First-principles data

* Cs2KAuF6 in P4/mmm: r²SCAN+rVV10 net spin moment 0.0 Bohr magnetons per atom
* WVFeO7 in P-1: r²SCAN+U net spin moment 0.0 Bohr magnetons per atom